compound & symmetry & functional & D(E_F) [per eV per atom] \\
\hline
calcium gold antimonide (CaAu₂Sb) & Fm3̄m, cubic & r²SCAN & 0.48 \\
GeS (germanium(II) sulfide) & Pmma, orthorhombic & r2SCAN+rVV10 & 0.008 \\
palladium zinc phosphide (Pd₈Zn₂P) & P4/mmm, tetragonal & r²SCAN & 0.57 \\
Pd3AgAu4 & I4/mmm & r²SCAN & 0.34 \\
scandium palladium antimonide (ScPd₉Sb₂) & P4/mmm, tetragonal & r²SCAN & 0.37 \\
Rb2LaPaS4 & P2/m & r2SCAN+rVV10 & 0.41 \\
strontium gold silicide (Sr₂AuSi₂) & C2/m, monoclinic & r²SCAN & 0.42 \\
Y₂C₂Te & C2/c, monoclinic & r²SCAN & 0.20 \\
Sr-Pt-Zn-Sn compound Sr₂Pt₄Zn₃Sn & P4̄m2, tetragonal & r²SCAN & 0.33 \\
SrMgAu11 & C2/m & r²SCAN & 0.24 \\
Ti-Ir-Ga compound TiIr₃Ga₂ & Cmmm, orthorhombic & r²SCAN & 0.35 \\
Sc5Sn2Ge2 & Cmce & r²SCAN & 0.35 \\
HfRh2P2 & P-3m1 & r²SCAN & 0.40 \\
Hg2UCl5 & I4/mmm & r2SCAN+rVV10 & 0.19 \\
Cu-Au-Zn compound CuAu₄Zn₃ & I4/mmm, tetragonal & r²SCAN & 0.26 \\
Ti₃P₂S₈ & P3̄m1, trigonal & r2SCAN+rVV10 & 0.30 \\
barium gold silicide (Ba₂Au₆Si₃) & P6̄2m, hexagonal & r²SCAN & 0.41 \\
Zr-V-Zn compound Zr₆VZn₅ & Cmmm, orthorhombic & r²SCAN & 0.56 \\
Sc5Co6Al & Cmmm & r²SCAN & 0.25 \\
Y-Mg-Ir-Ga compound YMgIr₂Ga₂ & P3̄m1, trigonal & r²SCAN & 0.21 \\
Ba-Ca-Zn compound BaCa₄Zn₂ & Cmmm, orthorhombic & r²SCAN & 0.93 \\
Pd-Pt-Ga compound Pd₆PtGa₂ & Fmmm, orthorhombic & r²SCAN & 0.44 \\
Ti-Co-Pt-Zn compound TiCoPtZn & F4̄3m, cubic & r²SCAN & 0.32 \\
Ca-Hf-Pd compound CaHfPd₂ & P4/mmm, tetragonal & r²SCAN & 0.57 \\